Calculated properties

When Hf0.5Zr0.5O2 (polar orthorhombic Pca2₁) doped with Tb on 18.8% of the cation sublattice and charge-balanced by vacancies on 4.69% of O sites (no applied stress, one quasirandom Hf13Zr13Tb6O61 supercell, single-domain homogeneous reversal, Pbcm-mediated, O crossing from one side of the cation planes to the other) is calculated with r2SCAN+rVV10 (remark: the polar phase is strongly distorted; a more distorted form of the stress-free polar phase is lower), the anion switching displacement relative to the cations (mean) is 0.816 Å and the effective anion charge averaged over the switching path is -1.99 e.

When HfO2 (polar orthorhombic Pca2₁) doped with Sr on 6.25% of the cation sublattice and charge-balanced by vacancies on 3.12% of O sites ((001) film, -2% biaxial strain, Hf30Sr2O62 SQS cell, homogeneous polarization switching with polar and spacer layers interchanged) is calculated with r2SCAN+rVV10, the anion switching displacement relative to the cations (mean) is 0.539 Å and the effective anion charge averaged over the switching path is -2.03 e.

We ran r2SCAN+rVV10 on Mg and Mo co-doped wurtzite GaN (12.5% and 4.17% of cation sites, respectively) (stress-free, one Ga40Mg6Mo2N48 SQS, homogeneous ferroelectric reversal along the path through the layered-hexagonal nonpolar reference) and found that its anion switching displacement relative to the cations (mean) is 1.254 Å and its effective anion charge averaged over the switching path is -3.00 e.

We ran r2SCAN+rVV10 on Sr and Ge co-doped wurtzite GaN (4.17% and 4.17% of cation sites, respectively) (stress-free, one Ga44Sr2Ge2N48 SQS, homogeneous ferroelectric reversal along the path through the layered-hexagonal nonpolar reference) and found that its anion switching displacement relative to the cations (mean) is 1.283 Å and its effective anion charge averaged over the switching path is -2.97 e.

We ran r2SCAN+rVV10 on polar orthorhombic (Pca21) Hf0.5Zr0.5O2 with Ge on 3.12% of the cation sites and Ce on 3.12% of the cation sites (stress-free, one quasi-random Hf15Zr15GeCeO64 cell, uniform polarization reversal through the tetragonal structure) and found that its anion switching displacement relative to the cations (mean) is 0.524 Å and its effective anion charge averaged over the switching path is -1.94 e.

We ran r2SCAN+rVV10 on cation-codoped polar orthorhombic ZrO2 containing La (6.25% of cation sites) and Ta (6.25% of cation sites) ((001) film with ε_xx = ε_yy = +2% in the film plane, one Zr28La2Ta2O64 SQS supercell, all polar units switched together via the tetragonal phase) (remark: the tetragonal structure is distorted) and found that its anion switching displacement relative to the cations (mean) is 0.494 Å and its effective anion charge averaged over the switching path is -1.88 e.

When polar orthorhombic (Pca21) ZrO2 with Sc on 6.25% of the cation sites, compensating vacancies on 1.56% of the O sites and uncompensated vacancies on 3.12% of the O sites (stress-free, one quasi-random Zr30Sc2O61 cell, uniform polarization reversal through the tetragonal structure) is calculated with r2SCAN+rVV10, the anion switching displacement relative to the cations (mean) is 0.551 Å and the effective anion charge averaged over the switching path is -1.97 e.

We ran r2SCAN+rVV10 on vacancy-compensated, anion-doped Pca2₁ HfO2 with N on 3.12% of anion sites and 1.56% of O sites empty ((111) film, +2% biaxial strain, Hf32O61N2 supercell, uniform switching with O crossing the cation planes via Pbcm) and found that its anion switching displacement relative to the cations (mean) is 0.747 Å and its effective anion charge averaged over the switching path is -2.04 e.

We ran r2SCAN+rVV10 on cation-codoped polar orthorhombic ZrO2 containing Ge (3.12% of cation sites) and Sn (3.12% of cation sites) (stress-free, single Zr30GeSnO64 special quasirandom structure, collective polarization reversal through the nonpolar tetragonal intermediate) and found that its anion switching displacement relative to the cations (mean) is 0.519 Å and its effective anion charge averaged over the switching path is -1.95 e.

We ran r2SCAN+rVV10 on wurtzite AlN with Mg and Hf substituting for 12.5% and 12.5% of all cations, respectively, and occupying entire [0001] cation columns (Al36Mg6Hf6N48 cell at zero stress, uniform ferroelectric switching through the h-BN-like structure) and found that its anion switching displacement relative to the cations (mean) is 1.083 Å and its effective anion charge averaged over the switching path is -2.96 e.

When ZrO2 (polar orthorhombic Pca2₁) doped with Er on 6.25% of the cation sublattice and charge-balanced by vacancies on 1.56% of O sites (film orientation (111), biaxial strain +2%, one Zr30Er2O63 SQS, switching path: uniform, via Pbcm, oxygen through the cation planes) is calculated with r2SCAN+rVV10, the anion switching displacement relative to the cations (mean) is 0.777 Å and the effective anion charge averaged over the switching path is -2.01 e.

We ran r2SCAN+rVV10 on Hf0.75Zr0.25O2 (polar orthorhombic Pca2₁) doped with Sc on 12.5% of the cation sublattice and charge-balanced by vacancies on 3.12% of O sites (no applied stress, one quasirandom Hf21Zr7Sc4O62 supercell, single-domain homogeneous reversal, Pbcm-mediated, O crossing from one side of the cation planes to the other) and found that its anion switching displacement relative to the cations (mean) is 0.774 Å and its effective anion charge averaged over the switching path is -2.02 e.

When polar orthorhombic (Pca21) ZrO2 with Nd on 6.25% of the cation sites and compensating vacancies on 1.56% of the O sites ((001) film at 0% biaxial strain, one quasi-random Zr30Nd2O63 cell, uniform polarization reversal through the tetragonal structure) is calculated with r2SCAN+rVV10, the anion switching displacement relative to the cations (mean) is 0.516 Å and the effective anion charge averaged over the switching path is -1.97 e.

When ZrO2 (polar orthorhombic Pca2₁) doped with Sc on 12.5% of the cation sublattice and charge-balanced by vacancies on 3.12% of O sites (film orientation (001), biaxial strain +2%, one Zr28Sc4O62 SQS, switching path: uniform, via Pbcm, oxygen through the cation planes) is calculated with r2SCAN+rVV10 (remark: the polar phase is strongly distorted), the anion switching displacement relative to the cations (mean) is 0.822 Å and the effective anion charge averaged over the switching path is -2.05 e.

When wurtzite-type AlN containing Zr at 6.25% of cation sites and charge-balancing cation vacancies at 2.08% of cation sites (ε = -1% (biaxial), (0001) film, Al44Zr3N48 SQS supercell, collective wurtzite-to-wurtzite inversion via the layered-hexagonal geometry) is calculated with r2SCAN+rVV10, the anion switching displacement relative to the cations (mean) is 1.159 Å and the effective anion charge averaged over the switching path is -2.96 e.

When Sr and Hf co-doped wurtzite AlN (12.5% and 12.5% of cation sites, respectively) (stress-free, one Al36Sr6Hf6N48 SQS, homogeneous ferroelectric reversal along the path through the layered-hexagonal nonpolar reference) is calculated with r2SCAN+rVV10, the anion switching displacement relative to the cations (mean) is 1.172 Å and the effective anion charge averaged over the switching path is -3.01 e.

When ZrO2 (polar orthorhombic Pca2₁) doped with Sr on 6.25% of the cation sublattice and charge-balanced by vacancies on 3.12% of O sites (film orientation (111), biaxial strain 0%, one Zr30Sr2O62 SQS, switching path: uniform, via Pbcm, oxygen through the cation planes) is calculated with r2SCAN+rVV10, the anion switching displacement relative to the cations (mean) is 0.691 Å and the effective anion charge averaged over the switching path is -2.00 e.

We ran r2SCAN+rVV10 on polar o-ZrO2 with 6.25% of the cations replaced by Ce (film orientation (111), biaxial strain +1%, one Zr30Ce2O64 SQS, switching path: uniform, via Pbcm, oxygen through the cation planes) and found that its anion switching displacement relative to the cations (mean) is 0.747 Å and its effective anion charge averaged over the switching path is -2.03 e.

When wurtzite AlN co-doped with Ca on 2.08% of cation sites and O on 2.08% of anion sites (stress-free, one Al47CaN47O SQS, homogeneous ferroelectric reversal along the path through the layered-hexagonal nonpolar reference) is calculated with r2SCAN+rVV10, the anion switching displacement relative to the cations (mean) is 1.171 Å and the effective anion charge averaged over the switching path is -2.95 e.

When polar orthorhombic (Pca21) Hf0.5Zr0.5O2 with Zn on 3.12% of the cation sites and compensating vacancies on 1.56% of the O sites ((111) film at -2% biaxial strain, one quasi-random Zr16Hf15ZnO63 cell, uniform polarization reversal through the tetragonal structure) is calculated with r2SCAN+rVV10 (remark: the tetragonal structure is distorted), the anion switching displacement relative to the cations (mean) is 0.555 Å and the effective anion charge averaged over the switching path is -1.97 e.

We ran r2SCAN+rVV10 on polar orthorhombic (Pca21) Hf0.25Zr0.75O2 with Si on 6.25% of the cation sites (stress-free, one quasi-random Zr23Hf7Si2O64 cell, uniform polarization reversal through the tetragonal structure) (remark: a more distorted form of the stress-free polar phase is lower) and found that its anion switching displacement relative to the cations (mean) is 0.433 Å and its effective anion charge averaged over the switching path is -1.94 e.

We ran r2SCAN+rVV10 on cation-codoped polar orthorhombic HfO2 containing Y (12.5% of cation sites) and Mo (6.25% of cation sites) (fully relaxed at zero stress, one Hf26Y4Mo2O64 special quasirandom structure, uniform switching path that exchanges the polar and spacer layers) and found that its anion switching displacement relative to the cations (mean) is 0.521 Å and its effective anion charge averaged over the switching path is -1.95 e.

We ran r2SCAN+rVV10 on cation-codoped polar orthorhombic Hf0.5Zr0.5O2 containing Sr (6.25% of cation sites) and W (6.25% of cation sites) (no applied stress, one quasirandom Hf14Zr14Sr2W2O64 supercell, single-domain homogeneous reversal, Pbcm-mediated, O crossing from one side of the cation planes to the other) and found that its anion switching displacement relative to the cations (mean) is 0.717 Å and its effective anion charge averaged over the switching path is -2.02 e.

When wz-Al0.67Sc0.33N alloyed with As at an anion fraction of 8.33% (stress-free, one Al32Sc16N44As4 SQS, homogeneous ferroelectric reversal along the path through the layered-hexagonal nonpolar reference) is calculated with r2SCAN+rVV10, the anion switching displacement relative to the cations (mean) is 1.089 Å and the effective anion charge averaged over the switching path is -2.97 e.

When polar orthorhombic (Pca21) Hf0.5Zr0.5O2 with Ba on 3.12% of the cation sites and compensating vacancies on 1.56% of the O sites ((111) film at +3% biaxial strain, one quasi-random Zr16Hf15BaO63 cell, uniform polarization reversal with oxygen crossing the cation planes, through Pbcm) is calculated with r2SCAN+rVV10, the anion switching displacement relative to the cations (mean) is 0.784 Å and the effective anion charge averaged over the switching path is -2.04 e.

When wurtzite AlN with In on 12.5% of the cation sites and La on 12.5% of the cation sites (stress-free, one quasi-random Al36In6La6N48 cell, uniform polarization reversal through the layered hexagonal structure) is calculated with r2SCAN+rVV10, the anion switching displacement relative to the cations (mean) is 1.220 Å and the effective anion charge averaged over the switching path is -2.97 e.

When polar orthorhombic (Pca21) ZrO2 with Mg on 6.25% of the cation sites and compensating vacancies on 3.12% of the O sites ((001) film at +2% biaxial strain, one quasi-random Zr30Mg2O62 cell, uniform polarization reversal with the polar and spacer layers swapping roles) is calculated with r2SCAN+rVV10, the anion switching displacement relative to the cations (mean) is 0.438 Å and the effective anion charge averaged over the switching path is -1.90 e.